DFT results

| Compound | Symmetry | Case | Method | Remark | Result |
|---|---|---|---|---|---|
| MoGe | P4/nmm, no. 129 | - | rSCAN | - | density of states within about 0.2 eV of the Fermi level 0.294 states/eV per atom; mean Fermi velocity 4.350 10⁵ m/s |
| Mo3V | Cmcm, no. 63 | - | PBEsol | without LO-TO splitting | top optical phonon 300 cm⁻¹ |
| Mg2SeTe | R-3m, no. 166 | - | PBEsol | without LO-TO splitting | top optical phonon 310 cm⁻¹ |
| NaAuTe | P63mc | - | PBEsol | - | lowest optical phonon at the zone centre (negative if imaginary) 24.76 cm⁻¹ |
| Hf2H4SeS3 | Cm, no. 8 | - | RPA@r2SCAN | - | energy of formation -1.0 eV per atom |
| Ca2ZnF6 | P-3m1, no. 164 | - | r2SCAN | - | volume 12 Å³ per atom |
| Co3Si | P63/mmc | +2.4% uniaxial strain along [0001] | PBEsol | - | density of states within about 0.2 eV of the Fermi level 1.147 states/eV per atom; energy relative to the unstrained cell 7.814 meV/atom; uniaxial stress, positive in tension 10.19 GPa |
| NbCo2Zn | Fm-3m, no. 225 | - | r2SCAN | - | lattice constant a 5.885 Å; density 8.999 g/cm³; mean distance to the nearest neighbour 2.548 Å; shortest distance from Zn to its first shell of neighbours 2.548 Å; longest distance from Zn to its first shell of neighbours 2.548 Å |
| Pd3In | Pm-3m, no. 221 | - | PET-MAD-S 1.6 (machine-learned potential) | - | lowest optical phonon at the zone centre (negative if imaginary) 121.5 cm⁻¹ |
| Ir3Au | R-3m, no. 166 | - | MACE-MPA-0 (machine-learned potential) | - | shear modulus (Hill average) 99.14 GPa; Young's modulus (Hill average) 266.4 GPa; elastic constant C11 514.7 GPa; elastic constant C12 223.2 GPa; elastic constant C13 173.1 GPa; elastic constant C33 412.8 GPa |
| Zn2InPN4 | Pmn2_1, no. 31 | - | r2SCAN | - | energy of formation -0.5 eV per atom |
| MgGa2O3Se | P1, no. 1 | - | PBEsol | - | static permittivity 9 |
| D022 NbPd3 | I4/mmm, no. 139 | - | rev-vdW-DF2 | - | lowest optical phonon at the zone centre (negative if imaginary) 150.9 cm⁻¹ |
| Ga4BSb5 | Imm2 | - | r2SCAN | - | volume 26 Å³ per atom |
| TaNS | R-3m, no. 166 | - | r2SCAN+D3(BJ) | - | volume 15 Å³ per atom |
| Ge2As2Te5 | P-3m1, no. 164 | under uniaxial strain of -0.75% in the [11-20] direction | SCAN | - | calculated band gap 0.3 eV |